First-principles data

r²SCAN+rVV10 predicts that the etch step (*O)3Si(CH3) + HCl(g) → (*O)3SiCl + CH4(g) (HCl replacing CH3) on low-cristobalite SiO$_2$(101) carrying 4.9 single silanol (≡Si–OH) sites per nm² (1.63 nm² cell) (remark: this method missed its lab check on barriers) has an activation barrier (from the adsorbed state) of 2.02 eV.
rev-vdW-DF2//r²SCAN+rVV10 predicts that the reaction O-H* + TiCl4 → O-TiCl3* + HCl (first ligand exchange) on mixed OH- and H-terminated Ge(100)-(2×1), one of each on every dimer, OH all on one side of the dimer row (1.28 nm² cell) (remark: r2SCAN+rVV10 missed its lab check on barriers) has an activation barrier (from the adsorbed state) of 0.69 eV, a transition-state energy (relative to the separated reactants) of -0.36 eV, a reverse barrier (from the adsorbed products) of 0.35 eV and an overall barrier (largest rise from any state to a later one, desorption included) of 0.69 eV.
r²SCAN+rVV10 predicts that the reaction Si(SiH3)4(g) + H* → Si(SiH3)3* + SiH4(g) (exchange with a surface group; the two bonds swap partners) at a surface Si atom on H-passivated Si(111) (1.15 nm² cell) (remark: not checked against measurements) has an activation barrier (from the adsorbed state) of 2.77 eV, a transition-state energy (relative to the separated reactants) of 2.44 eV, a reverse barrier (from the adsorbed products) of 2.89 eV and an overall barrier (largest rise from any state to a later one, desorption included) of 2.77 eV.
r²SCAN+rVV10 gives the ligand transfer F* + AlCl(CH3)2 → CH3* + AlFCl(CH3), which hands CH3 to a top Al atom (originally bonded to 5 F) on α-AlF$_3$ (11$\bar{2}$0) (1.39 nm² cell) (remark: this method missed its lab check on barriers; a higher saddle may lie on the way; a lower path may exist) an activation barrier (from the adsorbed state) of 0.44 eV, a transition-state energy (relative to the separated reactants) of -1.96 eV and a reverse barrier (from the adsorbed products) of 0.65 eV.
RPBE//r²SCAN+rVV10 gives the etch step (*N)3Si(NH2) + HF(g) + H2O(g) → (*N)2SiF(NH2) + *NH + H2O(g) (HF breaking the Si-N back bond, with H2O as the proton's relay) on amorphous Si$_3$N$_4$ substrate covered with NH$_2$ at 4.3 per nm² and NH at 4.3 per nm² (at the Si that starts bonded to N at 1.72, N at 1.75, N at 1.77 and N at 1.77 Å, whose 1.77 Å bond breaks, 1.16 nm² cell) (remark: r2SCAN+rVV10 missed its lab check on barriers; a higher saddle may lie on the way; a lower path may exist; a proton is already shared or passed in the adsorbed state; its edge-sharing tetrahedra may be unusually reactive; one patch of a glass that a learned potential made; one site of one small amorphous model; the surface is metastable, as it has a lower form) an activation barrier (from the adsorbed state) of 1.96 eV.
RPBE//r²SCAN+rVV10 predicts that the etch step (*NH)2(*O)Si(OH) + HCl(g) → (*NH)2SiCl(OH) + *OH (HCl breaking the Si-O back bond) on amorphous Si$_2$N$_2$O with 1.7 × 10¹⁴ NH$_2$/cm², 3.4 × 10¹⁴ OH/cm² and 3.4 × 10¹⁴ NH/cm² (at the Si that starts bonded to O at 1.62, O at 1.66, N at 1.70 and N at 1.73 Å, whose 1.66 Å bond breaks, 1.18 nm² cell) (remark: r2SCAN+rVV10 missed its lab check on barriers; a higher saddle may lie on the way; a proton is already shared or passed in the adsorbed state; its edge-sharing tetrahedra may be unusually reactive; one patch of a glass that a learned potential made; one site of one small amorphous model; the saddle covers only a later part of the step; the surface is metastable, as it has a lower form) has an activation barrier (from the adsorbed state) of 1.86 eV.
RPBE//r²SCAN+rVV10 gives the etch step (*Ge)2(*SiH)Ge• + CHF3(g) → (*Ge)2(*SiH)GeF + CHF2(g) (the dangling bond taking F from CHF3) on Si0.5Ge0.5(100)-(2×1), with one H on each dimer atom (1.22 nm² cell) (remark: r2SCAN+rVV10 missed its lab check on barriers; one random arrangement of the alloy; semilocal DFT tends to lower or remove radicals' barriers) an activation barrier (from the adsorbed state) of 1.21 eV, a transition-state energy (relative to the separated reactants) of 1.36 eV, a reverse barrier (from the adsorbed products) of 0.56 eV and an overall barrier (largest rise from any state to a later one, desorption included) of 1.36 eV.
ωB97M-V//r²SCAN+rVV10 predicts that the reaction O-H* + AlMe2(OiPr) → O-AlMe(OiPr)* + CH4 (first ligand exchange) on hydroxylated monoclinic ZrO$_2$($\bar{1}$11) with 2.3 terminal OH, 2.3 bridging OH and 2.3 H$_2$O per nm² (1.33 nm² cell) (remark: r2SCAN+rVV10 missed its lab check on barriers; other bonds change too) has an activation barrier (from the adsorbed state) of 0.74 eV.
RPBE//r²SCAN+rVV10 predicts that the reaction O-H* + O-Mg(C5H5)* → (O)2Mg* + CpH (later ligand exchange; following O-H* + MgCp2 → O-Mg(C5H5)* + CpH; the grafted Mg is bonded to two O and one OH of the surface) on monoclinic HfO$_2$(001) bearing 7.6 bridging OH per nm² (hydroxylated) (1.06 nm² cell) (remark: r2SCAN+rVV10 missed its lab check on barriers) has an activation barrier of 1.19 eV and a reverse barrier (from the adsorbed products) of 0.21 eV.
RPBE//r²SCAN+rVV10 predicts that the etch step *OH + *OH → *O + H2O(g) (H2O forming from OH and a neighbouring OH; once the site has reacted with 2 HF) on bare hexagonal La2O3(0001) (1.20 nm² cell) (remark: not checked against measurements; a higher saddle may lie on the way; other bonds change too; the initial surface may have a lower form; the saddle covers only a later part of the step) has an activation barrier of 0.75 eV and an overall barrier (largest rise from any state to a later one, desorption included) of 0.75 eV.
ωB97M-V//r²SCAN+rVV10 gives the ligand transfer F* + SiF2Cl2 → Cl* + SiF3Cl, which hands Cl to a top La atom (originally bonded to 9 F) on LaF$_3$(0001) facet (1.33 nm² cell) (remark: r2SCAN+rVV10 missed its lab check on barriers; a higher saddle may lie on the way; other bonds change too) an activation barrier (from the adsorbed state) of 0.46 eV.
RPBE//r²SCAN+rVV10 predicts that the etch step *Al + *OH + HCl(g) + H2O(g) → *Al-Cl + H2O(g) + H2O(g) (HCl turning OH into H2O, with H2O as the proton's relay) on amorphous Al2O3 with 7.2 OH per nm² (1.11 nm² cell) (remark: not checked against measurements; a barrierless path may exist; a higher saddle may lie on the way; one patch of a glass that a learned potential made; other bonds change too; the saddle covers only a later part of the step; the saddle may be that of another motion; the surface is metastable, as it has a lower form) has an activation barrier (from the adsorbed state) of 0.17 eV.
rev-vdW-DF2 on r²SCAN+rVV10 geometries predicts that the reaction Ti-O + H2 → Ti-H + H-O of one molecule with one Ti-O bond in SrTiO$_3$ in non-crystalline form (at the bond with the lowest transition state found) (remark: barely checked against measurements; a learned potential made the glass; probably about 0.2 eV too low, to judge by coupled cluster on molecules; the search is unsure in glasses with a metal; reducing the cations instead may be far more favourable; the attacked bond doesn't fully break; includes the molecule's move from another atom, where it may react more easily) has an activation barrier (from the molecule's lowest state beside the bond) of 0.47 eV.